DFT results

| compound | symmetry | system | method | result |
|---|---|---|---|---|
| cubic CsCdCl3 | Pm-3m | +3% biaxial strain in the (001) plane | SevenNet-0+D3(BJ) (machine-learned potential) | lowest optical-branch frequency at the BZ center (negative for an imaginary mode) 29.35 cm^-1 |
| Y3Si2 | P4/mbm | on the lattice of Sc3Si2 | HISS | computed band gap 0.0 eV |